Relaxed structures from a DFT study of a free-standing (110) film of 8 cation layers cut from rutile (P42/mnm) GeO2; bare

They can include metastable forms, forms that only their symmetry keeps from distorting, and reference structures, such as a clean host or a free molecule. Many lattices were held, and may come from another functional. Learned potentials proposed many of the starting structures, and made any amorphous part.

A film (16 Ge and 32 O atoms), relaxed in r2SCAN+rVV10:
48
Lattice="2.8746 0 0 0 6.2284 0 0 0 38.4" pbc="T T F"
O 0.004 3.116 7.022
Ge 1.441 3.115 8.094
O 1.441 1.158 8.162
O 1.441 5.073 8.162
Ge 0.003 0.001 8.446
O 0.003 3.115 9.468
O 0.003 0.001 10.247
Ge 0.003 3.115 11.328
O 1.44 1.89 11.407
O 1.44 4.34 11.408
Ge 1.44 0.001 11.489
O 0.003 0.001 12.659
O 0.003 3.115 13.287
O 1.44 1.208 14.539
Ge 1.44 3.115 14.493
O 1.44 5.022 14.538
Ge 0.003 0 14.57
O 0.003 3.115 15.719
O 0.003 6.227 16.453
O 1.44 1.902 17.636
Ge 0.003 3.113 17.619
O 1.44 4.324 17.638
Ge 1.44 6.227 17.665
O 0.003 0 18.869
O 0.003 3.112 19.531
Ge 1.44 3.114 20.735
O 1.44 1.21 20.764
O 1.44 5.017 20.762
Ge 0.003 6.227 20.782
O 0.003 3.113 21.947
O 0.003 6.225 22.681
Ge 0.003 3.112 23.83
O 1.441 1.904 23.861
O 1.441 4.319 23.863
Ge 1.441 6.226 23.907
O 0.004 6.226 25.113
O 0.004 3.109 25.742
Ge 1.441 3.11 26.911
O 1.441 1.22 26.994
O 1.441 4.999 26.992
Ge 0.004 6.224 27.072
O 0.004 3.11 28.153
O 0.004 6.222 28.932
Ge 0.004 3.109 29.954
O 1.442 1.952 30.237
O 1.442 4.265 30.239
Ge 1.442 6.223 30.306
O 0.005 6.223 31.378
